Simulation summary

Pt11In5 (P2/m) by r2SCAN → heat of formation -0.48 eV atom⁻¹